First-principles data

the gas-phase reaction In(OEt)3 + H2O → In(OH)(OEt)2 + EtOH was studied in PBE0-D3(BJ) (remark: not checked against measurements; the saddle lies below the separated products; the reactants first form a complex; the barrier from the reactants' complex may be much higher), where its H_TS − ΣH(separated reactants) at 298 K, one step equals -56.8 kJ mol⁻¹ and its entropy of the transition state relative to the separated reactants at 298 K and 1 bar, single step equals -159 J/(mol K).
the gas-phase reaction Hf(OiPr)4 → Hf(OH)(OiPr)3 + propene was studied in ωB97M-V//PBE0-D3(BJ) (remark: not checked against measurements), where its single-step barrier height in enthalpy at 298 K equals 267.3 kJ mol⁻¹, its G_TS − G_reactants at 298 K and 1 bar, single step equals 265 kJ mol⁻¹, its G_TS − G_reactants at 500 K and 1 bar, single step equals 263 kJ mol⁻¹ and its G_TS − G_reactants at 700 K and 1 bar, single step equals 261 kJ mol⁻¹.
the gas-phase reaction CH3CH(CH3)NHCCH → CH3CHCH2 + CHCNH2 was studied in ωB97M(2)//PBE0-D3(BJ) (remark: the same calculation in ωB97M-V missed its lab check on main-group barriers), where its activation enthalpy of an individual reaction step at 298 K equals 293.7 kJ mol⁻¹.
the gas-phase ligand exchange VOCl3 + Si2H6 → VH(O)Cl2 + SiH3SiH2Cl was studied in PW6B95-D3(BJ)//ωB97X-D3(BJ) (remark: not checked against measurements), where its singlet TS enthalpy relative to isolated reactants (T = 298 K) equals 88.3 kJ mol⁻¹.
Within rev-vdW-DF2//PBE0-D3(BJ), the gas-phase reaction Ti(CH3)2Cp2 → TiCp2 + C2H6 (remark: the same calculation in ωB97M-V missed its lab check on main-group barriers; the products need a change of spin) is found to have an activation enthalpy of an individual reaction step at 298 K of 145.4 kJ mol⁻¹.
the gas-phase reaction Sb(SiMe3)3 + NH3 → Sb(SiMe3)2(NH2) + SiHMe3 was studied in r2SCAN-D4//PBE0-D3(BJ) (remark: not checked against measurements; the barrier from the reactants' complex may be much higher), where its H_TS − ΣH(separated reactants) at 298 K, one step equals 218.2 kJ mol⁻¹.
the gas-phase reaction Si(CH3)3(NHSi(CH3)3) + cyclo[NHSiH2NHSiH2] → Si(CH3)3(NHSiH2NHSiH2NHSi(CH3)3) (second reactant: a molecular model of a silazane ring of two Si; surface modeled: silicon nitride) was studied in PBE0-D3(BJ)//ωB97X-D3(BJ) (remark: not checked against measurements; a structure keeps a stray imaginary mode), where its singlet TS enthalpy relative to isolated reactants (T = 298 K) equals 66.1 kJ mol⁻¹.
Within r2SCAN-D4//PBE0-D3(BJ), the gas-phase reaction Pt(acac)2 + HF → PtF(acac) + Hacac (acac: acetylacetonato) (remark: not checked against measurements; the saddle lies below the separated products; a lower saddle may have been missed; the barrier from the reactants' complex may be much higher) is found to have a H_TS − ΣH(separated reactants) at 298 K, one step of 95.8 kJ mol⁻¹.